Simulation summary

| Formula | Space group | Functional | Result |
|---|---|---|---|
| C14H13NO4S | P21 | r2SCAN+rVV10 | C 2p electron count per atom (filled states) 2.8; VBM-referenced center of mass of the occupied C 2p partial DOS -4.44 eV; H 1s electron count per atom (filled states) 0.7; VBM-referenced center of mass of the occupied H 1s partial DOS -5.63 eV; O 2p electron count per atom (filled states) 4.7; VBM-referenced center of mass of the occupied O 2p partial DOS -4.00 eV |
| CeEuCu4Si4 | P4/mmm | r²SCAN | Ce 5d electron count per atom (filled states) 2.6; occupied Ce 5d band centre relative to E<sub>F</sub> -2.90 eV; Ce 4f electron count per atom (filled states) 1.1; occupied Ce 4f band centre relative to E<sub>F</sub> -0.48 eV; Eu 5d electron count per atom (filled states) 2.1; occupied Eu 5d band centre relative to E<sub>F</sub> -3.41 eV |
| tetragonal Sr<sub>2</sub>Ir<sub>3</sub>CuAs<sub>4</sub> | P-4m2, tetragonal | r²SCAN | As 4p electron count per atom (filled states) 3.8; occupied As 4p band centre relative to E<sub>F</sub> -4.26 eV |
| monoclinic Bi<sub>4</sub>ZnO<sub>9</sub> | P2/c, monoclinic | r²SCAN | O 2p electron count per atom (filled states) 5.0; VBM-referenced center of mass of the occupied O 2p partial DOS -2.38 eV |